r²SCAN gives TiNbMg (space group Imm2) an EPC constant λ of 0.347 and an electron mean free path λ (300 K) of 6.338 nm.
r²SCAN gives TaMoAs2 (space group Imm2) (+1% biaxial strain in the (100) plane) an EPC constant λ of 0.306 and an electron mean free path λ (300 K) of 7.592 nm.
GGA-PBEsol predicts that TiSe (space group Pnma) (remark: doubtful) has an EPC constant λ of 0.259 and an electron mean free path λ (300 K) of 4.727 nm.
r²SCAN gives Ru₂Rh (space group C2/c) (in the Ru₂Ni lattice) an EPC constant λ of 0.332 and an electron mean free path λ (300 K) of 9.919 nm.
r²SCAN predicts that ZrWN (space group Imma) has an EPC constant λ of 0.454 and an electron mean free path λ (300 K) of 5.784 nm.
r²SCAN predicts that SrPd4Ag (space group F-43m) has an EPC constant λ of 0.295 and an electron mean free path λ (300 K) of 6.514 nm.
r²SCAN gives Ti₂Ru (space group Cmcm) an EPC constant λ of 0.460 and an electron mean free path λ (300 K) of 6.506 nm.
r²SCAN predicts that Ga₂AlN₂P (space group P3m1) (+2% (112̄0) biaxial strain) (remark: doubtful) has an EPC constant λ of 0.111 and an electron mean free path λ (300 K) of 49.34 nm.